DFT results

formula, symmetry, functional, result
MgZn6Ga6, P6/mmm, r2SCAN meta-GGA, dNN(Zn–Zn) 2.58 angstrom; dNN(Ga–Ga) 2.64 angstrom; distance between the nearest zinc and gallium atoms 2.74 angstrom; distance between the nearest magnesium and gallium atoms 2.98 angstrom
MoPd12Zn3, P4/mmm, r2SCAN meta-GGA, 400–700 nm absorption cross section per volume of a sphere in water in the small-particle limit 13 μm²/μm³; 700–1350 nm absorption cross section per volume of a sphere in water in the small-particle limit 3.2 μm²/μm³
BaYCuS3, P21/m, r2SCAN meta-GGA, conduction-band effective mass 0.57 m₀
tremolite Ca2Mg5Si8O22(OH)2, -, r2SCAN meta-GGA, C11 116 GPa; C12 53.0 GPa; C13 53.7 GPa; C22 196 GPa; C23 52.9 GPa; C33 192 GPa
Y5As4P, I4/m, r2SCAN meta-GGA, average Bader volume of Y 15.5 Å3; average Bader volume of As 33.5 Å3; average Bader volume of P 32.1 Å3
Rb2V3O8, P4bm, r²SCAN+U, in-plane (ab) electron effective mass 8.9 m₀; electron effective mass along the c axis 30 m₀
Mg4HfNb3N8, R-3m, r2SCAN meta-GGA, Hf 5d PDOS per atom integrated over occupied states 2.2; Hf 5d-band center vs. EF (occupied states) -5.15 eV; Nb 4d PDOS per atom integrated over occupied states 3.2; Nb 4d-band center vs. EF (occupied states) -4.67 eV; N 2p PDOS per atom integrated over occupied states 4.4; N 2p-band center vs. EF (occupied states) -4.60 eV
Tl2ZrSi3O9, P63/m, r2SCAN meta-GGA, average Bader volume of Tl 28.7 Å3; average Bader volume of Zr 10.0 Å3; average Bader volume of Si 2.8 Å3; average Bader volume of O 15.9 Å3